DFT results

* trigonal MgPb2S2Se (P-3m1): DFT (PBEsol) modulus of rigidity (Hill average) 30.78 GPa, E_VRH 79.27 GPa, C11 94.12 GPa, C12 41.49 GPa, C13 47.77 GPa